Crystal	Symmetry	System	experimental value	Method	Result
La$_{7}$Ti$_{8}$RuSb$_{8}$O$_{48}$	C2	-	-	PBEsol	D$_{calc}$ 5.72 g cm⁻³; formation energy with respect to competing phases 57 meV atom⁻¹
T′-La2PdO4	I4/mmm	no spin	La2PdO4 (I4/mmm): density = 7.177 g/cm³ (powder, X-ray)	r2SCAN	D$_{calc}$ 7.16 g cm⁻³; E$_{coh}$ 6.15 eV/atom; density of states at the Fermi level 0.388 per eV per atom